Simulation summary

Calculations on Bi2Pd in Fm-3m with r²SCAN yield a density of states within about 0.2 eV of the Fermi level of 0.326 states/eV per atom and a mean Fermi velocity of 8.477 10⁵ m/s.